[transition-state theory on r2SCAN+rVV10 (no better than guessing on published processes)] pristine Ru(0001) against a methylated amorphous SiO₂ model of SiOCH bearing 2.8 Si-CH₃ and 1.4 OH groups per nm², initial uptake of tricarbonyl(trimethylenemethane)ruthenium after the inhibitor trimethoxy(propyl)silane (100 Pa; a layer with a one-molecule gap in each cell wherever it stays), precursor at 10 Pa (remark: this method missed its lab check on sticking probabilities; first steps on ideal surfaces, not a film's selectivity; one patch of a glass that a learned potential made; the slab may have a lower form; this approach missed its lab check on selectivity; uptake on Ru(0001) may be too high; uptake on SiOCH may be too low): log10(R_Ru(0001)/R_SiOCH) for uptake at 150 °C = 11.0